Simulation summary

AlBNAs [R3m, rhombohedral], cell parameters taken from GaBNAs
functional: DFT (PBEsol)
average nearest-neighbor distance ⟨d_NN⟩: 1.803 Å
avg. NN distance at the Al site (3 neighbors): 1.974 Å

Mn2STe [R3m], +1.5% shear strain between [0001] and [11-20]
functional: DFT (PBE)
average nearest-neighbor distance ⟨d_NN⟩: 2.496 Å
minimum distance from S to its nearest neighbors: 2.400 Å
maximum distance from S to its first-shell neighbors: 2.489 Å

PbS, atomically thin sheet
functional: DFT (PBEsol)
average nearest-neighbor distance ⟨d_NN⟩: 2.663 Å
thickness between the outermost atoms: 2.800 Å
lattice parameter along the a axis: 4.167 Å
avg. NN distance at the Pb site (3 neighbors): 2.854 Å

VMoN2 [P63/mmc], on the lattice of CrMoN2
functional: DFT (PBE)
average nearest-neighbor distance ⟨d_NN⟩: 2.077 Å
avg. NN distance at the V site (6 neighbors): 2.047 Å